Compound; Space group; Case; Theory; Ionization potential (IP) [eV]
MgS2 (110) surface; Pa-3; 8.6 Å film; PBEsol; 5.33